* gaseous CuCl2, name: copper dichloride: binary-encounter-Bethe (BEB) theory on Hartree-Fock orbitals with an ωB97M-V threshold (remark: not checked against measurements; Hartree-Fock's electronic state may differ from DFT's) total electron ionization cross section at 100 eV 8.84 Å², total electron ionization cross section at 200 eV 7.15 Å², total electron ionization cross section at 500 eV 4.39 Å², total electron ionization cross section at 1000 eV 2.74 Å²
* Al3Ru2 [I4/mmm], interstitial N (N_i) diffusion: RPBE on rescaled r2SCAN geometries (remark: not checked against measurements; reaching this path from the most stable site may cost more) diffusion barrier in the (001) plane without zero-point correction 1.07 eV, activation energy for migration in the (001) plane including r2SCAN zero-point energy 1.04 eV
* amorphous SiO2 surface at a coverage of 4.1 OH per nm², Al atom (bonded to 2 C and Cl, and to O of the surface) of intact adsorbed AlMe2Cl, adsorption density 0.69 nm⁻²: r2SCAN ΔSCF on r2SCAN+rVV10 geometries (remark: not checked against measurements; one small patch, and a learned potential made the glass; the surface is metastable, as it has a lower form) Al 2p3/2 core-level shift with respect to Al bound to 2 C and Cl in gaseous dimethylaluminum chloride -1.60 eV, initial-state part of the Al 2p3/2 shift (relative to Al bonded to 2 C and Cl in gaseous AlMe2Cl) -0.87 eV, final-state (screening) part of the Al 2p3/2 shift (relative to Al bonded to 2 C and Cl in gaseous AlMe2Cl) -0.73 eV
* t-Hf0.5Zr0.5O2 (110) slab in vacuum (P42/nmc, 6 cation layers), Miller indices referred to a 3.6 × 3.6 × 5.2 Å cell, alternating Hf and Zr planes, 2 O each replaced by 2 F per surface per 26 Å² cell: PBEsol on r2SCAN+rVV10 geometries (remark: not checked against measurements) total energy of the corresponding bulk phase relative to the bulk m-phase (P21/c) 106.6 meV per cation
* H at an interstitial site in amorphous In-Ga oxide (In:Ga = 2:1 at. ratio), site-averaged value: DD-PBE0 (remark: a learned potential made the glass; not checked against measurements; in r2SCAN it would probably ionise first at some sites) ΔE‡ of the lowest-barrier H hop among metals, defect charge -1 0.80 eV
* hydroxylated wurtzite ZnO(0001) (5.6 bridging OH/nm²), (dimethylamino)trimethylsilane adsorbed, 1.08 nm² surface unit cell: HSE06-D3(BJ)//r2SCAN+rVV10 (remark: not checked against measurements; includes a rearrangement of the surface; the polar slab has an unscreened field) E_ads of the molecule (negative = bound) -0.93 eV
* a-InGaZnO4 (low density, 5.53 g/cc), Ga atom (bonded to 4 O; 3.66 Å from the defect) (the higher in coupling of 2 such) at an O vacancy holding one H (charge +1; as H on metal; the missing O was bonded to 3 Ga and 1 Zn; nearest metals Ga at 2.1 Å, Zn at 2.2 Å, Ga at 2.4 Å, Ga at 2.5 Å and Ga at 3.1 Å): LAK on r2SCAN geometries (remark: such values missed their lab check; a learned potential made the glass; the structure isn't a minimum in HSE06) quadrupole interaction constant C_Q of the ⁷¹Ga nucleus -17.0 MHz
* In2O3 with an amorphous structure, O atom (bonded to 4 In at 2.13 to 2.29 Å), defect-free, melt-quenched sample 3: r2SCAN (remark: such values missed their lab check; a learned potential made the glass) ¹⁷O quadrupolar coupling constant C_Q -2.09 MHz, EFG asymmetry parameter η 0.27
* Si2N2O [Cmc21], Sb on Si's site, charge 0, spin 1/2, about C1 symmetry, nucleus: N with 2 Si at 1.69 Å and 1 Sb at 2.02 Å, 2.02 Å from the atom with the most spin: r2SCAN on HSE06 geometries CQ(¹⁴N) -2.20 MHz, N↑ − N↓ in the atom's Voronoi cell 0.223 electrons
* free-standing (111) slab of monoclinic (P21/c) HfO2 with 8 cation layers, 4 H2O adsorbed on each surface per 49 Å² cell: PBEsol on r2SCAN+rVV10 geometries (remark: not checked against measurements) relative energy ΔE taking the bulk m-phase (P21/c) and isolated H2O at 0 K as zero -45.4 meV per cation
* the reaction TiCpNCl2* → TiCpCl2* + N* on N/Ti-terminated TiN(100): optB88-vdW//rev-vdW-DF2 (remark: this method puts whole depositions too far uphill) surface reaction energy ΔE, each adsorbate in its own cell 1.63 eV
* amorphous oxide of In and Zn in the atomic ratio 1:2, O atom (bonded to 2 In and 2 Zn; 3.55 Å from the defect) at an O vacancy holding one H (charge +1; as H on metal; the missing O was bonded to 1 In and 2 Zn; nearest metals Zn at 1.9 Å, In at 2.0 Å, Zn at 2.0 Å, In at 3.2 Å and Zn at 3.3 Å): LAK on r2SCAN geometries (remark: such values missed their lab check; a learned potential made the glass) ¹⁷O quadrupolar coupling constant C_Q 4.97 MHz
* CRe2 [P63/mmc], after r2SCAN structural relaxation: LAK + Boltzmann transport with a constant relaxation time (remark: the same calculation in r2SCAN missed its lab check on Hall coefficients for a constant mean free path; so anisotropic that a polycrystal's value can lie far from the mean) ordinary low-field Hall coefficient RH for B ∥ a at 295 K (negative for electrons) 0.896 ×10⁻¹⁰ m³/C, low-field ordinary Hall coefficient RH at 295 K for B ∥ c -2.10 ×10⁻¹⁰ m³/C, ordinary RH at 295 K (low-field limit, directional average, negative if electron-like) -0.102 ×10⁻¹⁰ m³/C
* clean W(110), reaction Si(OH)(OtBu)3 → C12H27O4Si* + H* (by C-H scission; Si(OH)(OtBu)3 = tris(tert-butoxy)(hydroxy)silane), 1.13 nm² surface unit cell: optB88-vdW//r2SCAN+rVV10 (remark: not checked against measurements) final-state energy with products adsorbed, relative to reactants at infinite separation -2.05 eV
* gaseous ZrHCl2, name: dichlorohydridozirconium: ωB97M-V//ωB97X-D3(BJ) (remark: not checked against measurements) vertical ionisation energy (VIE) 8.01 eV, adiabatic ionization energy 7.66 eV
* free-standing 2H-MoTe2 monolayer with Mo replacing one Te atom and a neighbouring Te atom missing from the same plane: dielectric-dependent range-separated hybrid r2SCAN (remark: the same atoms are lower as another defect; such values missed their lab check) trap level Et − Ev (0/1+) 0.44 eV, trap depth Ec − Et (0/1+) 1.47 eV, CTL (+1/0) w.r.t. vacuum -4.96 eV, trap level Et − Ev (1-/0) 1.07 eV, trap depth Ec − Et (1-/0) 0.84 eV, CTL (0/-1) w.r.t. vacuum -4.33 eV